DFT results

[BEEF-vdW, on RPBE's structures] cubic CaPtSi(110) slab (P2₁3, cubic), slab: large: adsorption energy of CO by BEEF-vdW = -1.06 eV
[BEEF-vdW, on RPBE's structures] monoclinic Pt₄GaAlGe₂(011) slab (Pm, monoclinic), slab: large: adsorption energy of CO by BEEF-vdW = -0.75 eV
[BEEF-vdW, on RPBE's structures] rhombohedral ZrTa₂Si₂C₂(0001) slab (R-3m, rhombohedral), slab: large: adsorption energy of CO by BEEF-vdW = -1.16 eV